Calculated properties

bond scission of adsorbed CH₂ that gives CH* and H* on ruthenium (101̄5) by harmonic transition-state theory on r2SCAN+rVV10//rev-vdW-DF2 (remark: the same calculation in rev-vdW-DF2 missed its lab check on barriers) => log10(k1/s⁻¹), forward step, T = 200 °C 10.1, log10(k1/s⁻¹), forward step, T = 300 °C 10.7, log10(k1/s⁻¹), forward step, T = 400 °C 11.0, lg(k_rev/s⁻¹) at 300 °C, site-normalised, unit coverages 4.3